Calculated properties

[r2SCAN+rVV10] single Nb atom on freestanding pristine monolayer 1T-HfSe2, at the transition state for passing through (remark: the spin state depends on the k-mesh): Hirshfeld moment of Nb = 0.13 μB, net spin moment = 1 μB